half-Heusler HfNiSn (F4̄3m), In_Sn, at the allowed chemical potentials that minimize its formation energy by r²SCAN with HSE06 band edges -> energy of defect formation with the Fermi level at the gap centre 0.23 eV
monoclinic HfO₂, nearest-neighbor V_O–Hᵢ pair by DFT-HSE06 (remark: the atom fills the vacancy) -> metastable trap level Et − Ev (+1/+2) 0.98 eV, metastable trap depth Ec − Et (+1/+2) 4.71 eV, metastable trap level Et − Ev (0/+1) 5.28 eV, metastable trap depth Ec − Et (0/+1) 0.41 eV, metastable trap level Et − Ev (−1/0) 4.97 eV, metastable trap depth Ec − Et (−1/0) 0.72 eV